Simulation summary

crystal, symmetry, case, method, remark, result
half-Heusler YPtSb, -, holes, r²SCAN+SOC, "The undoped crystal's own electrons and holes change the coefficient by 10 μV/K or more up to 10¹⁸ per cm³ at 600 K and up to 10¹⁹ at 900 K, and the second set's often at heavier doping and lower temperature too. Those values hang on the gap, and on giving electrons and holes the same relaxation time. HSE06 gives these bands a gap of 0.58 eV", highest power factor over relaxation time (300 K) 3.6 ×10¹⁰ W/(m K² s); highest power factor over relaxation time (600 K) 11 ×10¹⁰ W/(m K² s); highest power factor over relaxation time (900 K) 23 ×10¹⁰ W/(m K² s)
In6Se7, P21/m, electrons, HSE06+SOC, -, "highest power factor over relaxation time (with a coefficient of at least 100 microvolt per K, 300 K) 2.4 ×10¹⁰ W/(m K² s)"